First-principles data

According to r²SCAN, Sc$_3$VPt$_{12}$ (#123) has a g(E$_F$) of 0.67 per eV per atom.
According to r²SCAN, ScMg$_8$Pt$_6$ (#148) has a g(E$_F$) of 0.35 per eV per atom.
At the r²SCAN level, Mg$_2$PtGe (#194) shows a g(E$_F$) of 0.18 per eV per atom.
At the r²SCAN level, Hf$_2$N (#164) shows a g(E$_F$) of 0.71 per eV per atom.
According to r2SCAN+rVV10, Ac2Ga2S (R-3m) has a g(E$_F$) of 0.37 per eV per atom.
At the r²SCAN level, CaRh2GaSn (P4/nmm) shows a g(E$_F$) of 0.47 per eV per atom.
According to r2SCAN+U, Ca$_2$YbCu$_2$O$_4$Cl$_2$ (#139) has a g(E$_F$) of 0.53 per eV per atom.
At the r²SCAN level, Ca$_2$IrAg (#123) shows a g(E$_F$) of 0.27 per eV per atom.
According to r²SCAN, Ba$_2$Cu$_{15}$Zn$_2$ (#166) has a g(E$_F$) of 0.34 per eV per atom.
At the r²SCAN level, HfZr$_2$Ti (#119) shows a g(E$_F$) of 1.33 per eV per atom.
According to r²SCAN, LaRh$_6$Ge$_3$Si (#187) has a g(E$_F$) of 0.35 per eV per atom.
At the r²SCAN level, La2Mg3Cu2 (C2/m) shows a g(E$_F$) of 0.50 per eV per atom.
According to r²SCAN, Sc$_2$VFe$_5$B$_2$ (#127) has a g(E$_F$) of 0.58 per eV per atom.
At the r²SCAN level, Zr$_3$NiPt$_2$ZnAl$_2$ (#38) shows a g(E$_F$) of 0.54 per eV per atom.
At the r²SCAN level, CaRhGe$_2$ (#63) shows a g(E$_F$) of 0.40 per eV per atom.
At the r²SCAN level, RuIrZnGa (#216) shows a g(E$_F$) of 0.88 per eV per atom.
At the r²SCAN level, SrAg2ZnIn (Imm2) shows a g(E$_F$) of 0.40 per eV per atom.
According to r²SCAN, YMgAu$_2$ (#225) has a g(E$_F$) of 0.47 per eV per atom.
At the r2SCAN+rVV10 level, Ba5La3Te8 (R-3m) shows a g(E$_F$) of 0.44 per eV per atom.
At the r²SCAN level, YPt$_2$Au (#139) shows a g(E$_F$) of 0.30 per eV per atom.
At the r²SCAN level, W$_6$MoCr (#65) shows a g(E$_F$) of 0.41 per eV per atom.
At the r²SCAN level, Mg$_3$Au (#165) shows a g(E$_F$) of 0.28 per eV per atom.
At the r2SCAN+rVV10 level, 1T-VS2 (P-3m1) shows a g(E$_F$) of 0.15 per eV per atom.
According to r²SCAN, Mg$_2$Ag$_5$Ga (#55) has a g(E$_F$) of 0.27 per eV per atom.